DFT results

formula, space group, system, functional, result, experiment
SbAsSe4, P-1, -, vdW-DF-C09, calculated smallest direct gap 0.910 eV, -
Pt2TiS3Se3, P3m1, -0.8% biaxial strain in the (0001) plane, HSEsol, calculated smallest direct gap 0.851 eV, -
Be7HgS6Se2, P3m1, -, SOGGA11-X, calculated smallest direct gap 3.938 eV; median energy of the optical transitions 9.942 eV, -
CH3GeNO, Pnma, at 2 GPa, r2SCAN+D3(BJ), calculated smallest direct gap 5.579 eV, -
CaPb2Te3, Immm, -, PBEsol, calculated smallest direct gap 1.315 eV, -
hexagonal La2O3, P-3m1, +2.4% shear strain between [0001] and [1-100], DD-PBE0, calculated smallest direct gap 5.820 eV, "La2O3 (C-form, Ia-3): optical gap = 5.6 eV (film, onset of strong absorption, UV absorption edge)"
Cu2ZrTe3, Imm2, at 2 GPa, HSE06, calculated smallest direct gap 1.271 eV, -
VCs3O2S2, Imm2, -, DSH, calculated smallest direct gap 5.092 eV, -
TlHgCsCl6, P312, +2% uniaxial strain along [11-20], HSEsol, calculated smallest direct gap 3.250 eV, -
ordered MgSe0.5S0.5, Pmc21, -, AM05, calculated smallest direct gap 2.959 eV, -
Zn2Cd5Se3Te4, R3m, -, rMS-RPBEl, calculated smallest direct gap 0.456 eV, -
BiCuAu2O4, P1, -, PBE0, calculated smallest direct gap 1.848 eV, -